Simulation summary

| Compound | Case | Functional | Remark | Result |
|---|---|---|---|---|
| V_Si near the interface of SiO2 on strain-relaxed Si0.5Ge0.5(001) | 1.8 Å into the Si0.5Ge0.5 from interface 2, at a site bonded to 1 Ge + 1 O + 2 Si | DFT-HSE06 | one site in one model; one charge is only metastable; the defect moves or rebonds away from this site; includes a wider rearrangement of the stack; this method missed its lab check | vertical transition level relative to the valence band maximum of Si0.5Ge0.5, q = +2 → +1 -0.08 eV; relaxation energy after the vertical transition from charge +2 to +1 0.24 eV; ΔQ = (Σ mi ΔR_i²)^½ between charge states +2 and +1 3.6 amu^½ Å |
| NH3* + Cl* → NH2* + HCl* on Mo(321) (7.2 Cl/nm² precoverage) | 1.11 nm² cell | rev-vdW-DF2 | the barrier may be too high, as the path starts above the reactants' lowest state; the layer rearranges into a higher form than its reference, and a lower one may exist | r(N···H) of the scissile bond in the transition structure 1.88 angstrom; H-Cl separation at the saddle point for the nascent bond 1.35 angstrom; magnitude of the TS imaginary frequency with the slab atoms held fixed 81 cm^-1; net QTAIM charge on the adsorbate in the transition state -0.48 e; ΔE_ZPE‡ for the forward reaction -0.14 eV |